Task: estimate the RPBE//r2SCAN+rVV10 result for the reaction AlMe3 → AlMe2* + Me* (dissociative adsorption) on bare Pt(111) (1.07 nm² cell) (remark: r2SCAN+rVV10 missed its lab check on barriers; a higher saddle may lie on the way; its electronic state is in doubt; other bonds change too; the saddle covers only a later part of the step).
Answer: E_act, measured from the start of the reaction coordinate 0.03 eV and TS energy vs. separated reactants -1.20 eV

Q: What does HSE06-D3(BJ)//r2SCAN+rVV10 give for the etch step *InCl + HCl(g) → *InCl-Cl + H (on 1 P), where Cl is shared with In (HCl splitting its H-Cl bond; once the site has reacted with 1 HCl) on bare InP(110) (1.47 nm² cell) (remark: not checked against measurements; a higher saddle may lie on the way; the saddle covers only a later part of the step)?
A: The transition-state energy relative to the initial state of the path is 0.91 eV and the ETS relative to the separated reactants is -0.65 eV.

Q: What does HSE06-D3(BJ)//r2SCAN+rVV10 give for the etch step (*Si)2(*SiH)Si• + Cl2(g) → (*Si)2(*SiH)SiCl + Cl(g) (the dangling bond taking Cl from Cl2) on Si(100)-(2×1), with one H on each dimer atom (1.18 nm² cell) (remark: this method missed its lab check on barriers; its electronic state is in doubt; semilocal DFT tends to lower or remove radicals' barriers)?
A: The E(TS) − E(adsorbed reactants) is 0.23 eV.

Q: What does HSE06-D3(BJ)//r2SCAN+rVV10 with a ωB97M-V cluster correction give for the reaction OH* + tBuOH → OtBu* + H2O (surface group's replacement) on (101) surface of α-cristobalite SiO2 with 4.9 Q³ silanols per nm² (lateral cell size 1.63 nm²) (remark: not checked against measurements)?
A: The E(TS) − E(adsorbed reactants) is 1.60 eV, the energy of the transition state with respect to the infinitely separated reactants is 0.66 eV and the activation barrier for the reverse reaction, starting from the adsorbed products is 1.47 eV.

Task: estimate the rev-vdW-DF2//r2SCAN+rVV10 result for the reaction NH3(g) → NH2* + H* (dissociative adsorption; NH2 goes to the Ge atom and H to the Sn atom) at neighbouring atoms of two dimers in one row (bare Ge and bare Sn) on clean (001) surface of germanium with 2×1 periodicity (lateral cell area of 2.56 nm²) (remark: r2SCAN+rVV10 missed its lab check on barriers).
Answer: surface reaction barrier from the adsorbed reactant, E_act 1.48 eV, TS energy vs. separated reactants 0.49 eV and reverse activation energy 0.59 eV

Task: estimate the RPBE//r2SCAN+rVV10 result for the etch step CHF3(g) → CF2 (near the surface, with no covalent bond to it) + F (on 1 C) + H (on 1 C) (CHF3 breaking its C-F bond) on clean diamond(100)-(2×1) surface with symmetric dimers (1.01 nm² slab model) (remark: not checked against measurements; its electronic state is in doubt; other bonds change too; r2SCAN+rVV10's magnetism here may be an artefact).
Answer: E(TS) − E(adsorbed reactants) 1.85 eV, ETS (relative to separated reactants) 1.99 eV, reverse activation energy 2.32 eV and Ea,overall (largest value of later-state energy minus earlier-state energy) 1.99 eV

Task: estimate the rev-vdW-DF2//r2SCAN+rVV10 result for the etch step (*N)(*O)2Si(NH2) + HF(g) → (*O)2SiF(NH2) + *NH (HF breaking the Si-N back bond, with a neighbouring group of the surface as the proton's relay) on amorphous Si2N2O surface with 1.7 NH2/nm², 3.4 OH/nm² and 3.4 NH/nm² (fourfold-coordinated Si, initially 1.63/1.64 Å from its O neighbors and 1.71/1.72 Å from its N neighbors, 1.72 Å bond dissociates, 1.18 nm² simulation cell) (remark: r2SCAN+rVV10 missed its lab check on barriers; its edge-sharing tetrahedra may be unusually reactive; one patch of a glass that a learned potential made; one site of one small amorphous model; the saddle covers only part of the step; the surface is metastable, as it has a lower form).
Answer: E(TS) − E(adsorbed reactants) 0.60 eV, ETS (relative to separated reactants) -0.34 eV and reverse barrier from an intermediate 0.30 eV

Task: estimate the r2SCAN+rVV10 result for the reaction La-O + NH3 → La-NH2 + H-O of one molecule with one La-O bond in amorphous phase of La2O3 (for one 2.46 Å bond chosen as representative, with 7 O around the La under attack and 4 La around the leaving O, at 104°, 106° and 135° to the bond) (remark: barely checked against measurements; a learned potential made the glass; other bonds change too; probably about 0.2 eV too low, to judge by coupled cluster on molecules; the search is unsure in glasses with a metal; includes the molecule's move from another atom, where it may react more easily; the attacked bond doesn't fully break).
Answer: E_act with respect to the molecule's most favorable state next to the bond 1.15 eV

Q: What does rev-vdW-DF2//r2SCAN+rVV10 give for the reaction Al(CH3)2* → AlCH3* + CH3* (decomposition of an adsorbed fragment; the group's CH3 moves to a surface Ge atom that is three or more bonds from its site, and its Al atom bonds to a surface Ge atom that is bonded to its site) at neighbouring atoms of two dimers in one row (Ge-Al(CH3)2 and Ge-CH3) on otherwise adsorbate-free Ge(001)-(2×1) (lateral cell area of 2.56 nm²) (remark: r2SCAN+rVV10 missed its lab check on barriers; a higher saddle may lie on the way; may be too high, as neighbouring dimers tilt alike at a saddle; the surface rearranged as it relaxed)?
A: The ΔE‡ (from an intermediate) is 0.62 eV and the reverse barrier from an intermediate is 0.68 eV.

Task: estimate the HSE06-D3(BJ)//r2SCAN+rVV10 result for the reaction N-Si(NCO)3* + NH3 → N-Si(NCO)2(NH2)* + HNCO (co-reactant's ligand exchange; following N-H* + Si(NCO)4 → N-Si(NCO)3* + HNCO; the grafted Si is bonded to one NH of the surface) on β-Si3N4(0001) with 6.0 NH2 and 6.0 NH per nm² (1.50 nm² cell) (remark: r2SCAN+rVV10 missed its lab check on barriers; a higher saddle may lie on the way).
Answer: E(TS) − E(adsorbed reactants) 0.53 eV and energy of the transition state with respect to the infinitely separated reactants 0.19 eV

Task: estimate the r2SCAN+rVV10 result for the reaction O-H* + Hf(NEtMe)4 → O-Hf(NEtMe)3* + HNEtMe (first ligand exchange) on chlorinated α-Al2O3(0001) (5.1 nm⁻² terminal Cl, 5.1 nm⁻² μ-OH) (lateral cell area of 1.37 nm²) (remark: this method missed its lab check on barriers; other bonds change too).
Answer: ΔE‡ (from an intermediate) 2.01 eV, TS energy vs. separated reactants 0.57 eV and reverse barrier from an intermediate 2.94 eV

Task: estimate the r2SCAN+rVV10 result for the etch step *OH + *OH → *O + H2O(g) (H2O forming from OH and a neighbouring OH; once the site has reacted with 2 HBr) on bare wurtzite ZnO(10-10) (1.34 nm² cell) (remark: not checked against measurements; the initial surface may have a lower form).
Answer: activation energy Ea 2.05 eV and Ea,rev (from adsorbed products) 0.84 eV

Task: estimate the RPBE//r2SCAN+rVV10 result for the ligand transfer F* + Si(CH3)3(NMe2) → NMe2* + SiF(CH3)3, which hands NMe2 to a top Ga atom (originally bonded to 3 F and 2 O) on (010) surface of fluorinated β-Ga2O3, 11.6 F atoms/nm² (A = 1.37 nm² per surface cell) (remark: r2SCAN+rVV10 missed its lab check on barriers; the surface is metastable, as it has a lower form).
Answer: forward activation barrier starting from the adsorbed reactant 1.08 eV, ETS relative to the separated reactants 1.02 eV and reverse activation barrier relative to the adsorbed products 0.64 eV

Q: What does RPBE//r2SCAN+rVV10 give for the reaction SbH3(g) → SbH2* + H* (dissociative adsorption; SbH2 goes to the Ga atom and H to the P atom) at two bonded surface atoms (bare Ga and bare P) on pristine (110) facet of GaP (lateral cell size 1.25 nm²) (remark: r2SCAN+rVV10 missed its lab check on barriers)?
A: The E(TS) − E(adsorbed reactants) is 0.98 eV, the energy of the transition state with respect to the infinitely separated reactants is 0.89 eV and the reverse activation energy is 1.38 eV.

Q: What does r2SCAN+rVV10 give for the reaction Si-H* + MgCp2 → Si-Mg(C5H5)* + CpH (ligand exchange on a hydrogen-ended surface) on Si0.5Ge0.5(100)-(2×1), with one H on each dimer atom (1.22 nm² cell) (remark: not checked against measurements; one random arrangement of the alloy)?
A: The surface reaction barrier from the adsorbed reactant, E_act is 1.27 eV, the TS energy vs. separated reactants is 0.79 eV, the Ea,rev (from adsorbed products) is 0.49 eV and the overall barrier height, largest energy difference between any state and a later, higher one, counting desorption is 1.27 eV.

Q: What does r2SCAN+rVV10 give for the ligand transfer F* + SiHCl(CH3)2 → H* + SiFCl(CH3)2, which hands H to a top Mg atom (originally bonded to 5 F) on MgF2(110) slab (A = 1.58 nm² per surface cell) (remark: this method missed its lab check on barriers; a lower path may exist; the barrier may be largely the molecule's release from another site)?
A: The forward activation barrier starting from the adsorbed reactant is 1.63 eV, the ETS relative to the separated reactants is 0.63 eV and the reverse barrier from an intermediate is 0.07 eV.